Simulation summary

According to r2SCAN molecular dynamics, one impact of a neutral 35 eV Ar atom on bare a-Al$_{2}$O$_{3}$ surface (normally incident, aimed 0.79 Å from O at depth 0.6 Å and 0.88 Å from Al at depth 1.2 Å, substrate temperature 0 K, depths relative to the highest substrate atom, negative above it) (remark: one trajectory, not a mean; a learned potential made the glass) has a nearest-neighbor distance d$_{NN}$ of the projectile at 1 fs of 3.36 Å, a nearest-neighbor distance d$_{NN}$ of the projectile at 6 fs of 2.73 Å, a nearest-neighbor distance d$_{NN}$ of the projectile at 11 fs of 2.14 Å, a nearest-neighbor distance d$_{NN}$ of the projectile at 16.1 fs of 1.69 Å, a nearest-neighbor distance d$_{NN}$ of the projectile at 23 fs of 1.56 Å and a nearest-neighbor distance d$_{NN}$ of the projectile at 24.3 fs of 1.54 Å.
At the r2SCAN molecular dynamics level, one impact of a neutral 35 eV Ar atom on NH$_{2}$- and NH-containing a-Si$_{3}$N$_{4}$ in a rearranged atomic configuration (incidence along the normal, b = 0.60 Å to H at height 0.7 Å above the top and b = 0.66 Å to N at the top, aimed 0.1 Å from the highest Si atom, slab at 0 K, depths referenced to the host's highest atom, positive below, negative above) (remark: one trajectory, not a mean; a learned potential made the glass) shows a nearest-neighbor distance d$_{NN}$ of the projectile at 30.4 fs of 2.22 Å, a nearest-neighbor distance d$_{NN}$ of the projectile at 40.7 fs of 1.95 Å, a nearest-neighbor distance d$_{NN}$ of the projectile at 63.2 fs of 2.31 Å, a nearest-neighbor distance d$_{NN}$ of the projectile at 101.8 fs of 2.39 Å, a nearest-neighbor distance d$_{NN}$ of the projectile at 171.1 fs of 2.62 Å and a nearest-neighbor distance d$_{NN}$ of the projectile at 200.7 fs of 3.18 Å.